Simulation summary

PBEsol on HSE06 geometries run on baddeleyite-type HfO₂, Liᵢ–La_Hf complex, charge +1, spin 1/2, about C1 symmetry, nucleus: O with 3 Hf at 2.03 to 2.13 Å, 2.74 Å from the atom with the most spin (remark: the sign means little, as η is near 1) finished: nuclear quadrupole coupling constant of ¹⁷O = 0.57 MHz
r2SCAN on HSE06 geometries run on α-Al₂O₃, V_O–Y_Al complex, charge -1, spin 1/2, about C1 symmetry, nucleus: O with 4 Al at 1.84 to 2.05 Å, 2.99 Å from the atom with the most spin finished: nuclear quadrupole coupling constant of ¹⁷O = 2.52 MHz, integrated spin magnetization in the atom's Voronoi volume = 0.041 electrons
r2SCAN on HSE06 geometries run on ordered Hf₀.₅Zr₀.₅O₂ [Pc], La_Zr–La_Zr complex, polar orthorhombic phase, Hf and Zr in alternate (001) planes, charge -1, spin 1/2, about C1 symmetry, nucleus: O with 2 Hf at 2.08 to 2.13 Å and 2 La at 2.30 to 2.39 Å, 4.59 Å from the atom with the most spin (remark: this charge is never the stable one) finished: nuclear quadrupole coupling constant of ¹⁷O = -1.88 MHz, integrated spin magnetization in the atom's Voronoi volume = 0.027 electrons
r2SCAN on HSE06 geometries run on monoclinic ZrO2 [P21/c], vanadium (V, which isn't a vacancy) on Zr's site, charge -1, spin 1, about C1 symmetry, nucleus: O with 2 Zr at 2.03 to 2.05 Å and 1 V at 2.05 Å, 2.05 Å from the atom with the most spin (remark: the sign means little, as η is near 1) finished: nuclear quadrupole coupling constant of ¹⁷O = -1.04 MHz
r2SCAN on HSE06 geometries run on antiferrodistortive SrTiO₃, Rh_Ti center, charge 0, spin 1/2, about C1 symmetry, nucleus: O with 2 Ti at 1.93 to 1.98 Å and 2 Sr at 2.64 to 2.68 Å, 4.26 Å from the atom with the most spin (remark: some of the distortion may be the host's own) finished: nuclear quadrupole coupling constant of ¹⁷O = -1.06 MHz, integrated spin magnetization in the atom's Voronoi volume = 0.009 electrons
r2SCAN on HSE06 geometries run on rutile GeO2 [P42/mnm], Si on Ge's site next to a vacancy of O, charge +1, spin 1/2, about C2v symmetry, nucleus: O with 3 Ge at 1.87 to 1.93 Å, 1.87 Å from the atom with the most spin (remark: this charge is never the stable one) finished: nuclear quadrupole coupling constant of ¹⁷O = 8.85 MHz, integrated spin magnetization in the atom's Voronoi volume = 0.106 electrons
r2SCAN on HSE06 geometries run on periclase (MgO), Hᵢ–B_Mg complex, charge +1, spin 1/2, about Cs symmetry, nucleus: O with 1 B at 1.47 Å and 4 Mg at 2.12 to 2.24 Å, 1.47 Å from the atom with the most spin (remark: this charge is never the stable one) finished: nuclear quadrupole coupling constant of ¹⁷O = -4.36 MHz, integrated spin magnetization in the atom's Voronoi volume = 0.029 electrons
r2SCAN on HSE06 geometries run on hafnon (HfSiO₄), Fe_Hf center, charge +1, spin 7/2, about C1 symmetry, nucleus: O with 1 Si at 1.63 Å, 1 Fe at 2.03 Å and 1 Hf at 2.13 Å, 2.03 Å from the atom with the most spin finished: nuclear quadrupole coupling constant of ¹⁷O = 2.83 MHz, integrated spin magnetization in the atom's Voronoi volume = 0.138 electrons
DD-PBE0 on HSE06 geometries run on alpha-quartz SiO₂, Ir_Si center, charge -1, spin 1, about C2 symmetry, nucleus: O with 1 Si at 1.60 Å and 1 Ir at 1.94 Å, 1.94 Å from the atom with the most spin, mean of 2 alike (remark: the sign means little, as η is near 1) finished: nuclear quadrupole coupling constant of ¹⁷O = 4.87 MHz
r2SCAN on HSE06 geometries run on cubic Y₂O₃, Zr_Y–Si_Y complex, charge +1, spin 1/2, on the Y site with 6 O at a mean 2.28 Å and the Y site with 6 O at a mean 2.28 Å, about C1 symmetry, nucleus: O with 1 Zr at 2.19 Å and 3 Y at 2.25 to 2.34 Å, 2.19 Å from the atom with the most spin (remark: this charge is never the stable one) finished: nuclear quadrupole coupling constant of ¹⁷O = -1.16 MHz, integrated spin magnetization in the atom's Voronoi volume = 0.046 electrons
r2SCAN on HSE06 geometries run on tetragonal rutile SnO₂, Cu_Sn center, charge 0, spin 3/2, about C2v symmetry, nucleus: O with 1 Cu at 2.01 Å and 2 Sn at 2.05 Å, 2.01 Å from the atom with the most spin, mean of 4 alike (remark: the ground state is unsure) finished: nuclear quadrupole coupling constant of ¹⁷O = 6.38 MHz, integrated spin magnetization in the atom's Voronoi volume = 0.194 electrons
r2SCAN on HSE06 geometries run on wurtzite ZnO, S_O–Cu_Zn complex, charge +1, spin 1, about Cs symmetry, nucleus: O with 4 Zn at 1.95 to 1.98 Å, 5.34 Å from the atom with the most spin, mean of 2 alike (remark: another electronic state than HSE06's) finished: nuclear quadrupole coupling constant of ¹⁷O = -0.58 MHz, integrated spin magnetization in the atom's Voronoi volume = 0.023 electrons
DD-PBE0 on HSE06 geometries run on ZrSiO4 [I41/amd], N on O's site next to N on O's site, charge -1, spin 1/2, about C1 symmetry, nucleus: O with 1 Si at 1.63 Å and 2 Zr at 2.13 to 2.26 Å, 2.81 Å from the atom with the most spin (remark: this charge is never the stable one; the sign means little, as η is near 1) finished: nuclear quadrupole coupling constant of ¹⁷O = -2.68 MHz
r2SCAN on HSE06 geometries run on beta-Ga2O3 [C2/m], Zn on Ga's site next to a vacancy of O, charge 0, spin 1/2, on the O site with 3 Ga at a mean 1.91 Å and the Ga site with 6 O at a mean 2.00 Å, about C1 symmetry, nucleus: O with 4 Ga at 1.88 to 2.07 Å, 1.88 Å from the atom with the most spin (remark: this charge is never the stable one) finished: nuclear quadrupole coupling constant of ¹⁷O = -2.44 MHz, integrated spin magnetization in the atom's Voronoi volume = 0.040 electrons
r2SCAN on HSE06 geometries run on rutile TiO₂ [P4₂/mnm], Ni_Ti center, charge +1, spin 1/2, about C1 symmetry, nucleus: O with 1 Ni at 1.88 Å and 2 Ti at 1.90 to 2.07 Å, 2.62 Å from the atom with the most spin (remark: this charge is never the stable one; the ground state is unsure) finished: nuclear quadrupole coupling constant of ¹⁷O = -6.88 MHz, integrated spin magnetization in the atom's Voronoi volume = 0.020 electrons
r2SCAN on HSE06 geometries run on A-La₂O₃, Ni_La center, charge -1, spin 1, about C3v symmetry, nucleus: O with 1 Ni at 2.03 Å and 3 La at 2.41 to 2.48 Å, 2.03 Å from the atom with the most spin, mean of 3 alike finished: nuclear quadrupole coupling constant of ¹⁷O = -2.62 MHz, integrated spin magnetization in the atom's Voronoi volume = 0.056 electrons